First-principles data

Crystal	Symmetry	System	Theory	Remark	Density of states at the Fermi level [states/(eV atom)]
zirconium disilicide	Cmcm, No. 63	unsupported nanowire of diameter 0.93 nm with its axis along [100], made, 15-atom Zr5Si10 repeat unit	DFT (r2SCAN)	partly reconstructed from the ideal cut; magnetic here, unlike the bulk, perhaps spuriously; its moments gain little, and may vanish with more k-points	0.350